Formula  Case  Method  Remark  Result
the reaction Rh(MeCp)(chd)* + O* → Rh(chd)* + cyclo[C(CH3)(O)CHCHCHCH]* on Rh(211) precovered with 7.9 O per nm²  1.78 nm² cell, chd: 1,3-cyclohexadiene  harmonic transition-state theory on rev-vdW-DF2  this method missed its lab check on clean surfaces' barriers; the layer rearranges into a higher form than its reference, and a lower one may exist; an adsorbate's ring lies on the surface, and has nearly left its metal; the barrier may be too high, as the path starts above the reactants' lowest state; the barrier may be too low, as DFT didn't follow the whole path; DFT didn't follow the whole path; may be too fast, as any rise to the separated fragments isn't counted  log10 k_fwd (s⁻¹ per site, unit coverages) at 200 °C -11.5; log10 k_fwd (s⁻¹ per site, unit coverages) at 300 °C -7.3; log10 k_fwd (s⁻¹ per site, unit coverages) at 400 °C -4.4
the reaction Mo(acac)3* + H* → Mo(acac)2* + Hacac* on Mo(110) precovered with 9.1 H per nm²  1.75 nm² cell, Hacac: acetylacetone (enol), acac: acetylacetonate  harmonic transition-state theory on optB88-vdW//rev-vdW-DF2  the same calculation in rev-vdW-DF2 missed its lab check on clean surfaces' barriers; the barrier may be too low, as DFT didn't follow the whole path; DFT didn't follow the whole path; may be too fast, as any rise to the separated fragments isn't counted  log10 k_fwd (s⁻¹ per site, unit coverages) at 200 °C -16.4; log10 k_fwd (s⁻¹ per site, unit coverages) at 300 °C -11.2; log10 k_fwd (s⁻¹ per site, unit coverages) at 400 °C -7.6
reaction SiN(C(CH3)(NCH3))(CH3)* → Me-amd* + Si* on Co/Si-terminated CoSi2(110)  Me-amd: N,N'-dimethylacetamidinate  harmonic transition-state theory on r2SCAN+rVV10//rev-vdW-DF2  the same calculation in rev-vdW-DF2 missed its lab check on barriers  log10(k_f/s⁻¹) at 200 °C 3.4; log10(k_f/s⁻¹) at 300 °C 4.9; log10(k_f/s⁻¹) at 400 °C 5.9; lg(k_rev/s⁻¹) at 300 °C, site-normalised, unit coverages 7.0
the reaction Al(CH3)2Cl* → Al(CH3)2* + Cl* on Al/Cu-terminated θ-CuAl2(101)  -  harmonic transition-state theory on optB88-vdW//rev-vdW-DF2  the same calculation in rev-vdW-DF2 missed its lab check on barriers  log10(k_f/s⁻¹) at 200 °C 12.6; log10(k_f/s⁻¹) at 300 °C 12.8; log10(k_f/s⁻¹) at 400 °C 12.9; lg(k_rev/s⁻¹) at 300 °C, site-normalised, unit coverages 13.0; log10 γ at 300 °C, γ = reaction probability per gas-surface collision 0.0
surface decomposition of AlClF2* to AlClF* + F* on the Al termination of NiAl(100)  -  harmonic transition-state theory on r2SCAN+rVV10//rev-vdW-DF2  the same calculation in rev-vdW-DF2 missed its lab check on barriers  log10(k_f/s⁻¹) at 200 °C 6.9; log10(k_f/s⁻¹) at 300 °C 8.0; log10(k_f/s⁻¹) at 400 °C 8.8; lg(k_rev/s⁻¹) at 300 °C, site-normalised, unit coverages 8.6; log10 γ at 300 °C, γ = reaction probability per gas-surface collision 0.0
elementary step CH3CH2OH* → CH3CHOH* + H* on PF3-covered Ru(0001) with 2.9 preadsorbed PF3 per nm²  A = 1.02 nm²  harmonic transition-state theory on optB88-vdW//rev-vdW-DF2  the same calculation in rev-vdW-DF2 missed its lab check on clean surfaces' barriers  log10(k_f/s⁻¹) at 200 °C 5.5; log10(k_f/s⁻¹) at 300 °C 6.7; log10(k_f/s⁻¹) at 400 °C 7.6; lg(k_rev/s⁻¹) at 300 °C, site-normalised, unit coverages 6.5
reaction SiH3N(CH3)2* → N(CH3)2* + SiH3* on Ni-terminated δ-Ni2Si(100) (axes b < a < c) precovered with 2.9 CH2CHCH2 per nm²  A = 1.05 nm²  harmonic transition-state theory on rev-vdW-DF2  this method missed its lab check on clean surfaces' barriers; the layer rearranges into a higher form than its reference, and a lower one may exist; it may split as it lands; the barrier may be too high, as the path starts above the reactants' lowest state; may be too fast, as any rise to the separated fragments isn't counted  log10(k_f/s⁻¹) at 200 °C 1.3; log10(k_f/s⁻¹) at 300 °C 3.2; log10(k_f/s⁻¹) at 400 °C 4.4
NiCl(ads) + H(ads) → Ni(ads) + HCl(ads) on Al-terminated Ni2Al3(10-11)  -  harmonic transition-state theory on rev-vdW-DF2  this method missed its lab check on barriers; the path's real top is probably higher; only an estimate, as no saddle converged  log10 k_fwd (s⁻¹ per site, unit coverages) at 200 °C -11.3; log10 k_fwd (s⁻¹ per site, unit coverages) at 300 °C -6.8; log10 k_fwd (s⁻¹ per site, unit coverages) at 400 °C -3.6; lg(k_rev/s⁻¹) at 300 °C, site-normalised, unit coverages 12.6
CH2CH* → C2H2* + H* on the Al-terminated D0₂₃ ZrAl3(110) surface  -  harmonic transition-state theory on r2SCAN+rVV10//rev-vdW-DF2  the same calculation in rev-vdW-DF2 missed its lab check on barriers  log10(k_f/s⁻¹) at 200 °C 4.1; log10(k_f/s⁻¹) at 300 °C 5.6; log10(k_f/s⁻¹) at 400 °C 6.6; lg(k_rev/s⁻¹) at 300 °C, site-normalised, unit coverages 2.6
elementary step N2O* → N2* + O* on CO-covered Ir(111) with 7.8 preadsorbed CO per nm²  A = 1.03 nm²  harmonic transition-state theory on RPBE//rev-vdW-DF2  the layer rearranges into a higher form than its reference, and a lower one may exist; the reactant is unbound in this method, so this means little  log10(k_f/s⁻¹) at 200 °C 12.6; log10(k_f/s⁻¹) at 300 °C 12.7; log10(k_f/s⁻¹) at 400 °C 12.7
SiF3(ads) → SiF2(ads) + F(ads) on clean Si-terminated ZrSi2(021), axes c < a < b  -  harmonic transition-state theory on optB88-vdW//rev-vdW-DF2  the same calculation in rev-vdW-DF2 missed its lab check on barriers; the barrier may be too low, as DFT didn't follow the whole path  log10(k_f/s⁻¹) at 200 °C 1.9; log10(k_f/s⁻¹) at 300 °C 3.9; log10(k_f/s⁻¹) at 400 °C 5.2; lg(k_rev/s⁻¹) at 300 °C, site-normalised, unit coverages 4.8
reaction Cu(Cp)* → Cu(cyclo[CCHCHCHCH])* + H* on Al/Cu-terminated η2-CuAl(001) (axes b < c < a)  -  harmonic transition-state theory on rev-vdW-DF2  this method missed its lab check on barriers  log10(k_f/s⁻¹) at 200 °C -0.2; log10(k_f/s⁻¹) at 300 °C 1.9; log10(k_f/s⁻¹) at 400 °C 3.5; lg(k_rev/s⁻¹) at 300 °C, site-normalised, unit coverages 3.2
PH2(ads) → PH(ads) + H(ads) on the Cu(111) surface  -  harmonic transition-state theory on RPBE//rev-vdW-DF2  -  log10(k_f/s⁻¹) at 200 °C 7.0; log10(k_f/s⁻¹) at 300 °C 8.0; log10(k_f/s⁻¹) at 400 °C 8.7; lg(k_rev/s⁻¹) at 300 °C, site-normalised, unit coverages 8.2
the reaction Al(CH3CH(CH2)CH3)2(acac)* → Al(CH3CH(CH2)CH3)(acac)* + CH3CH(CH2)CH3* on Al/Ru-terminated RuAl(110)  acac: acetylacetonate  harmonic transition-state theory on RPBE//rev-vdW-DF2  the reactant is unbound in this method, so this means little  log10(k_f/s⁻¹) at 200 °C 5.7; log10(k_f/s⁻¹) at 300 °C 6.9; log10(k_f/s⁻¹) at 400 °C 7.8
the reaction cyclo[CH(SiCl)CHCHCHCH]* → (Cp)* + SiCl* on Mo/Si-terminated tetragonal MoSi2(110)  -  harmonic transition-state theory on r2SCAN+rVV10//rev-vdW-DF2  the same calculation in rev-vdW-DF2 missed its lab check on barriers  log10(k_f/s⁻¹) at 200 °C 3.8; log10(k_f/s⁻¹) at 300 °C 5.6; log10(k_f/s⁻¹) at 400 °C 6.8; lg(k_rev/s⁻¹) at 300 °C, site-normalised, unit coverages 7.0
Ti(CH3)Cl2* → Ti(CH3)Cl* + Cl* on the Si/Ti-terminated C54-TiSi2(131) surface (lattice parameters a < b < c)  -  harmonic transition-state theory on RPBE//rev-vdW-DF2  -  log10(k_f/s⁻¹) at 200 °C 2.4; log10(k_f/s⁻¹) at 300 °C 4.1; log10(k_f/s⁻¹) at 400 °C 5.3; lg(k_rev/s⁻¹) at 300 °C, site-normalised, unit coverages 3.2